formula, system, functional, remark, "Fermi level, counted upwards from the conduction band minimum, at which the ion takes two electrons and parts into a neutral O vacancy and a distant ion (charge +1) [eV]"
single F-for-O substitution in a low-density model of amorphous InGaZnO4 at 5.24 g/cm³, "at an O site originally bonded to Ga at 1.87 Å, In at 2.11 Å, In at 2.15 Å", HSE, a learned potential made the glass; not checked against measurements; one site in one model; it settled at another place or with other bonds, 0.15
substitutional fluorine impurity (F_O) in amorphous In-Ga-Zn-O of composition In:Ga:Zn = 3:2:1, mean over sites, r²SCAN, "a learned potential made the glass; not checked against measurements; some of the neutral vacancies are shallow in r2SCAN, and may ionise in a larger cell", 0.87